Computed values

When an isolated Al⁰–Cr⁰ atom pair (for the lowest-energy unrestricted determinant found) is calculated with scalar-relativistic r²SCAN, the total spin squared ⟨S²⟩ at an interatomic distance of 1 Å is 3.79, the total spin squared ⟨S²⟩ at an interatomic distance of 1.1 Å is 3.79, the total spin squared ⟨S²⟩ at an interatomic distance of 1.2 Å is 3.81, the total spin squared ⟨S²⟩ at an interatomic distance of 1.3 Å is 3.87, the total spin squared ⟨S²⟩ at an interatomic distance of 1.4 Å is 3.99 and the total spin squared ⟨S²⟩ at an interatomic distance of 1.5 Å is 4.12. We ran r²SCAN+rVV10 on rev-vdW-DF2 geometries on an ordered monolayer of the thiol C2H6S (R-SH → RS* + ½ H2, R = ethyl) on bare (111)-oriented gold surface (remark: this kind of calculation missed its lab check; without the metal adatoms that real thiolates bind; without the herringbone reconstruction) and found that its grafting density σ with minimum energy per molecule (σ = 3.92, 4.58 or 5.49) is 4.58 molecules/nm². When oxygen vacancy (V_O) in amorphous gallium zinc oxide with Ga:Zn = 1:2 (156-atom cell, configuration 7, Fermi energy at the conduction band edge, ½O2 reference) is calculated with HISS (remark: a learned potential made the glass; not checked against measurements), the defect formation energy at the lowest-energy site, q = +2 is 3.96 eV and the defect formation energy at the lowest-energy site, q = 0 is 3.16 eV. We ran DD-RSH-CAM on Cu on Cd's site in zinc-blende CdTe (F-43m) and found that its nearest-neighbor Cu-Te distance (charge state 0) is 2.68 Å, its displacement of Cu from the lattice site in charge state 0 is 0.03 Å, its nearest-neighbor Cu-Te distance (charge state -1) is 2.63 Å and its displacement of Cu from the lattice site in charge state -1 is 0.03 Å.